Calculated properties

[HSE06] tetragonal OSn, H interstitial: net spin moment (charge +1) = 0 μB